α-cristobalite SiO2(101) with 4.9 single silanols per nm², surface O atom (bonded to H and Si, and to P of the adsorbate; donating an H bond to O; level with the adsorbate-free surface's top heavy atom) beside intact adsorbed PF5, coverage 0.61 per nm²; r²SCAN ΔSCF on r²SCAN+rVV10 geometries (remark: its lab check passed, but had no case like this; at best metastable, as a reacted form is lower); oxygen 1s ionisation energy referred to the adsorbate-free surface's vacuum level after calibration against a single measured line 539.87 eV; O 1s relative binding energy (substrate line set to zero) 1.89 eV; O 1s initial-state shift vs. the substrate line 1.68 eV; core-hole screening contribution to the O 1s BE shift relative to the substrate signal 0.21 eV
non-crystalline HfO2 carrying 6.7 OH per nm² of surface, surface O atom (bonded to H and 2 Hf, and to Hf of the adsorbate; donating an H bond to O; 2.6 Å below the adsorbate-free surface's top heavy atom) beside intact adsorbed Hf(OMe)4, coverage 0.84 per nm²; PBEsol ΔSCF on r²SCAN+rVV10 geometries (remark: its lab check passed, but had no case like this; one small patch, and a learned potential made the glass); oxygen 1s ionisation energy referred to the adsorbate-free surface's vacuum level after calibration against a single measured line 535.73 eV; O 1s relative binding energy (substrate line set to zero) 1.22 eV